Simulation summary

α-quartz silicon(IV) oxide in P3221, No. 154, Ga atom occupying a Si lattice site neighboring a Mg atom occupying a Si lattice site (Ga_Si–Mg_Si), minimum-energy configuration at every charge state by HSE06 (remark: the supercell may bias an open shell's anisotropy; depends on the cell's size; not checked against measurements) -> transition level above the valence band top at a hydrostatic volume change of -1.5% (0/-1) 2.526 eV, transition level above the valence band top at a hydrostatic volume change of +1.5% (0/-1) 2.350 eV, transition level above the valence band top at -2% biaxial strain in the (001) plane (0/-1) 2.717 eV, transition level above the valence band top at +2% biaxial strain in the (001) plane (0/-1) 2.103 eV, transition level above the valence band top at -1% strain under uniaxial stress along [100] in the most favourable orientation (0/-1) 2.487 eV, transition level above the valence band top at +1% strain under uniaxial stress along [100] in the most favourable orientation (0/-1) 2.341 eV
diamond-cubic germanium, substitutional Os (Os_Ge), minimum-energy configuration at every charge state by HSE06 (remark: a charge isn't stable at this strain) -> transition level above the valence band top at a hydrostatic volume change of -1.5% (0/-1) 0.809 eV, transition level above the valence band top at a hydrostatic volume change of +1.5% (0/-1) 0.783 eV, transition level above the valence band top at +2% biaxial strain in the (001) plane in the most favourable orientation (0/-1) 0.538 eV, transition level above the valence band top at -1% strain under uniaxial stress along [110] in the most favourable orientation (0/-1) 0.715 eV, transition level above the valence band top at +1% strain under uniaxial stress along [110] in the most favourable orientation (0/-1) 0.701 eV
baddeleyite-type hafnium(IV) oxide, In atom occupying a Hf lattice site neighboring a N atom occupying an O lattice site (In_Hf–N_O), minimum-energy configuration at every charge state by HSE06 (remark: the supercell may bias an open shell's anisotropy; not checked against measurements) -> transition level above the valence band top at a hydrostatic volume change of -1.5% (+3/+1) 1.592 eV, transition level above the valence band top at a hydrostatic volume change of +1.5% (+3/+1) 1.678 eV, transition level above the valence band top at -2% biaxial strain in the (001) plane (+3/+1) 1.725 eV, transition level above the valence band top at +2% biaxial strain in the (001) plane (+3/+1) 1.622 eV, transition level above the valence band top at -1% strain under uniaxial stress along [100] (+3/+1) 1.631 eV, transition level above the valence band top at +1% strain under uniaxial stress along [100] (+3/+1) 1.633 eV